| compound | symmetry | system | theory | remark | result |
|---|---|---|---|---|---|
| α-La₂W₂O₉ | - | interstitial O, in the growth limit that most favours this defect | r²SCAN with HSE06 band edges | - | defect formation energy at the valence band maximum (q = +4) -2.16 eV |
| BaGa(BO3)F2 | P63/m | S on F's site, in the growth that favours it most | r²SCAN with HSE06 band edges | further charges may be stable | defect formation energy at the valence band maximum (q = +2) -0.85 eV |
| RbLuO₂ | R-3m, #166 | interstitial Rb, in the growth limit that most favours this defect | r²SCAN with HSE06 band edges | - | defect formation energy at the valence band maximum (q = +1) 1.86 eV; defect formation energy at the valence band maximum (q = 0) 6.84 eV |
| orthorhombic SrZrO₃ | Pnma, #62 | N-for-O substitution, Wyckoff position 8d at (0.21, 0.54, 0.71), chemical potential limit that minimizes the defect formation energy | r²SCAN with HSE06 band edges | further charges may be stable | defect formation energy at the valence band maximum (q = +1) 0.38 eV |
| rock-salt BaO | - | interstitial Ba, in the growth limit that most favours this defect | r²SCAN with HSE06 band edges | further charges may be stable | defect formation energy at the valence band maximum (q = +2) -1.45 eV; defect formation energy at the valence band maximum (q = +1) 1.86 eV; defect formation energy at the valence band maximum (q = 0) 5.18 eV |
| Sr₆Sc₂Al₄O₁₅ | C2, #5 | Al antisite on the Sc site, in the growth limit that most favours this defect | r²SCAN with HSE06 band edges | further charges may be stable | defect formation energy at the valence band maximum (q = +1) -0.33 eV; defect formation energy at the valence band maximum (q = 0) 0.72 eV |
| CuNb₁₃O₃₃ | C2/m, #12 | Cl-for-O substitution, Wyckoff position 4i (0.2, 0, 0.53), at the chemical potential limit that most favours the defect | r²SCAN with HSE06 band edges | further charges may be stable; By its imaginary polar vibration the perfect crystal would distort at 0 K, and these numbers are for the undistorted form | defect formation energy at the valence band maximum (q = +1) 0.54 eV; defect formation energy at the valence band maximum (q = 0) 2.51 eV |
| Ca₆GaN₅ | P6₃/mcm, #193 | interstitial N, in the growth limit that most favours this defect | r²SCAN with HSE06 band edges | further charges may be stable | defect formation energy at the valence band maximum (q = +3) -0.05 eV; defect formation energy at the valence band maximum (q = +2) 0.03 eV; defect formation energy at the valence band maximum (q = +1) 0.44 eV |
| Bi2(SeO3)3 | P21/c | Pb on Bi's site, site 4e at 0.33 0.13 0.69, in the growth that favours it most | r²SCAN with HSE06 band edges | - | defect formation energy at the valence band maximum (q = +1) -0.06 eV |
| ferroelectric orthorhombic HfO₂ | - | W-for-Hf substitution, in the growth limit that most favours this defect | r²SCAN with HSE06 band edges | further charges may be stable | defect formation energy at the valence band maximum (q = +2) -5.32 eV; defect formation energy at the valence band maximum (q = +1) -2.21 eV; defect formation energy at the valence band maximum (q = 0) 1.26 eV; defect formation energy at the valence band maximum (q = -1) 6.07 eV; defect formation energy at the valence band maximum (q = -2) 11.09 eV; defect formation energy at the valence band maximum (q = -3) 16.09 eV |
| Mg2TaN3 | C2/m | W on Ta's site, in the growth that favours it most | r²SCAN with HSE06 band edges | further charges may be stable | defect formation energy at the valence band maximum (q = +1) -0.74 eV; defect formation energy at the valence band maximum (q = 0) 1.14 eV |
| Mg₂B₂O₅ | P-1, #2 | Ge-for-B substitution, Wyckoff position 2i (0.16, 0.12, 0.83), at the chemical potential limit that most favours the defect | r²SCAN with HSE06 band edges | further charges may be stable | defect formation energy at the valence band maximum (q = +1) -1.10 eV |
| baghdadite (Ca₃ZrSi₂O₉) | - | Co-for-Zr substitution, in the growth limit that most favours this defect | r²SCAN with HSE06 band edges | - | defect formation energy at the valence band maximum (q = +3) -0.21 eV; defect formation energy at the valence band maximum (q = +2) 0.39 eV; defect formation energy at the valence band maximum (q = +1) 0.49 eV |
| LaSiBO₅ | P3₁, #144 | Ge-for-B substitution, in the growth limit that most favours this defect | r²SCAN with HSE06 band edges | - | defect formation energy at the valence band maximum (q = +1) -1.84 eV |
| Ba₅Si₂N₆ | P2₁2₁2₁, #19 | C-for-N substitution, 4a site (0.06, 0.82, 0.39), in equilibrium with the host's decomposition products | r²SCAN with HSE06 band edges | - | defect formation energy at the valence band maximum (q = 0) 4.49 eV |
| PtIn₆Ge₂O₉ | Fm-3m, #225 | interstitial Ge, in the growth limit that most favours this defect | r²SCAN with HSE06 band edges | - | defect formation energy at the valence band maximum (q = +4) 0.08 eV; defect formation energy at the valence band maximum (q = +3) 1.20 eV |